Computed values

1. Sb2GaN2As (space group P3m1): DFT (r2SCAN) (remark: without LO-TO splitting) maximum zone-center phonon frequency (no LO-TO splitting) 529 1/cm
2. AlBP<sub>2</sub> (space group P-4m2), uniaxially strained by -1.5% along [110]: r2SCAN+D3(BJ) volume 15.5 Å3/atom
3. Mg<sub>2</sub>SrCs<sub>2</sub>S<sub>4</sub> (space group C2/m), under biaxial strain of -0.8% in the (001) plane: DD-PBE0 calculated lowest direct band-gap energy E<sub>dir</sub> 4.648 eV
4. ordered Hg<sub>0.25</sub>Cd<sub>0.75</sub>Te (space group Pmm2): DD-r2SCANH calculated band gap 1.21 eV; vs measured: Hg0.25Cd0.75Te (alloy, F-43m): optical gap 1.15 eV (film, electrodeposited as x = 0.72, annealed at 300 C with Hg loss, optical absorption)
5. In4As3Sb (space group P-4m2): DFT (LDA) (remark: doubtful: it includes the strain energy of another functional's geometry) formation energy from the elements -0.15 eV per atom
6. ordered InSe<sub>0.5</sub>S<sub>0.5</sub> (space group P2/m): MGGAC orientationally averaged effective hole mass (harmonic average) 0.678 mₑ
7. ZrLaN<sub>2</sub> (space group R-3m): DFT-PBEsol (remark: without LO-TO splitting) maximum zone-center phonon frequency (no LO-TO splitting) 535 1/cm
8. AlAu<sub>2</sub>Zn (space group P4/mmm), same cell size and shape as MgAu<sub>2</sub>Al: DFT (r2SCAN) in-plane ρλ product 10.09 10⁻¹⁶ Ω m², bulk resistivity × MFP, c direction 9.336 10⁻¹⁶ Ω m²
9. Nb<sub>3</sub>Ta<sub>2</sub>Ti (space group P4/mmm), uniaxially strained by +3% along [110]: HISS (remark: doubtful: it relaxed to a cell whose proportions differ from the given one's by over 8%) volume 17.9 Å3/atom
10. SrRh2B2N (space group I4/mmm), at 5 GPa: PET-OMat-S (machine-learned potential) lowest optical phonon frequency at Γ (imaginary shown as negative) 118.9 1/cm
11. In6P4SbAs (space group Cm): DFT-PBEsol bulk elastic modulus 59 GPa
12. GaNi<sub>2</sub>La (space group R-3m): DFT-PBEsol θ<sub>D</sub> from the mean sound velocity 272.2 K
13. Cs2Na3LiF6 (space group C2): DFT (r2SCAN) average distance from Na to its 5 nearest neighbors 2.238 Å, average distance from Li to its 5 nearest neighbors 2.069 Å
14. ordered In<sub>0.2</sub>Ga<sub>0.8</sub>P (space group I-4): GFN1-xTB (tight binding) lowest optical phonon frequency at Γ (imaginary shown as negative) 87.74 1/cm
15. SnTi<sub>2</sub> (space group P6<sub>3</sub>/mmc), at 8 GPa: DFT-PBEsol (remark: doubtful: the average over energy may be far from the value at the Fermi level itself, and can even change the other way) DOS within ~0.2 eV of E<sub>F</sub> 0.538 states/eV per atom
16. delafossite silver aluminum oxide (space group R-3m), under biaxial strain of +0.8% in the (10-10) plane: TM E<sub>strain</sub> 1.710 meV/atom, average of the two in-plane principal stresses (tension taken as positive) 3.301 GPa
17. GaInCo<sub>4</sub>Y<sub>4</sub> (space group C2/m): DFT (r2SCAN) theoretical density 6.627 g cm⁻³, average nearest-neighbour interatomic distance 2.600 Å, lattice parameter a 9.544 Å, lattice constant b 5.358 Å, cell parameter along the c axis 8.498 Å, lattice parameter β (conventional cell) 116.5 °
18. ZrWS<sub>2</sub>Se<sub>2</sub> (space group P3m1): rVV10 bulk elastic modulus 47 GPa
19. LiInO2 (space group I41/amd): MS2 electron effective mass 0.29 mₑ
20. HfV2C2 (space group R-3m): DFT-PBEsol (remark: without LO-TO splitting) maximum zone-center phonon frequency (no LO-TO splitting) 638 1/cm
21. Sn<sub>13</sub>C (space group I-4m2): DFT-PBEsol DOS within ~0.4 eV of E<sub>F</sub> 0.219 states/eV per atom
22. ZnCdMg<sub>2</sub>Te<sub>4</sub> (space group P-42m): PBEsol+U calculated band gap 1.50 eV
23. Hf3TiRh4Bi4 (space group P-43m): DFT (r2SCAN) electron effective mass 0.37 mₑ
24. ZnCu<sub>2</sub>SiO<sub>4</sub> (space group C2/m): DFT (r2SCAN) lattice parameter a 11.36 Å, lattice constant b 2.815 Å, cell parameter along the c axis 5.222 Å, theoretical density 5.713 g cm⁻³, average nearest-neighbour interatomic distance 1.837 Å, lattice parameter β (conventional cell) 98.06 °